Calculations on the reaction Zr(C2H5)CpCl2* → Zr(C2H4)CpCl2* + H* on Al-terminated D023-ZrAl3(110) with harmonic transition-state theory on optB88-vdW//rev-vdW-DF2 (remark: the same calculation in rev-vdW-DF2 missed its lab check on barriers; a bond is so stretched that an adsorbate may be little more than its pieces; the barrier may be too low, as DFT didn't follow the whole path; the barrier may be far too high, as the path may not begin at the reactant's lowest pose) yield a log10 of the forward rate constant in s⁻¹ (200 °C) of 4.4, a log10 of the forward rate constant in s⁻¹ (300 °C) of 5.9 and a log10 of the forward rate constant in s⁻¹ (400 °C) of 7.0.